Simulation summary

Within r²SCAN, with independent particles, γ-iron disilicide is found to have a film extinction coefficient at 193 nm of 3.07 and an index of refraction of the film at 193 nm of 3.34.
dibismuth trisulfate (Bi$_{2}$(SO$_{4}$)$_{3}$) (C2/c) was studied in r²SCAN with the gap of HSE06, with independent particles, where its film extinction coefficient at 193 nm equals 0.42 and its index of refraction of the film at 193 nm equals 2.43.